## SnAgTm (P$\bar{6}$2m, hexagonal)
r2SCAN results
imaginary part of the interband dielectric function at 3 eV: 19
imaginary part of the interband dielectric function at 5 eV: 7.0

## Ir$_{2}$BaSi$_{2}$ (I4/mmm, tetragonal)
r2SCAN results
imaginary part of the interband dielectric function at 3 eV: 12
imaginary part of the interband dielectric function at 5 eV: 6.4

## ZrSbS4 (C2/m)
r2SCAN+rVV10 results
imaginary part of the interband dielectric function at 3 eV: 3.0
imaginary part of the interband dielectric function at 5 eV: 9.5

## Mn$_{2}$YBaS$_{5}$ (P4/mmm, tetragonal)
r2SCAN results
imaginary part of the interband dielectric function at 3 eV: 7.2
imaginary part of the interband dielectric function at 5 eV: 5.3

## AgLi$_{4}$Ge (Cmcm, orthorhombic)
r2SCAN results
imaginary part of the interband dielectric function at 3 eV: 6.3
imaginary part of the interband dielectric function at 5 eV: 4.8

## Zn$_{3}$PtRh$_{2}$ (P4/mmm, tetragonal)
r2SCAN results
imaginary part of the interband dielectric function at 0.5 eV: 72
imaginary part of the interband dielectric function at 0.75 eV: 25
imaginary part of the interband dielectric function at 1 eV: 18
imaginary part of the interband dielectric function at 1.25 eV: 17
imaginary part of the interband dielectric function at 1.5 eV: 17
imaginary part of the interband dielectric function at 2 eV: 17

## AlFePt$_{2}$ (Pmmn, orthorhombic)
r2SCAN results
imaginary part of the interband dielectric function at 0.5 eV: 27
imaginary part of the interband dielectric function at 0.75 eV: 43
imaginary part of the interband dielectric function at 1 eV: 44
imaginary part of the interband dielectric function at 1.25 eV: 40
imaginary part of the interband dielectric function at 1.5 eV: 31
imaginary part of the interband dielectric function at 2 eV: 23

## GaTa$_{3}$N (Cmcm, orthorhombic)
r2SCAN results
imaginary part of the interband dielectric function at 3 eV: 17
imaginary part of the interband dielectric function at 5 eV: 9.0